DFT results

GGA-PBEsol predicts that Co2SiGe3 (space group Pn-3m, No. 224) has a density of states within about 0.4 eV of the Fermi level of 0.469 states/eV per atom, a highest zone-centre vibration of the computed cell of 286.6 cm⁻¹ and an energy of mixing from CoSi2 and CoGe2 in the Fm-3m structure of 33.50 meV/atom.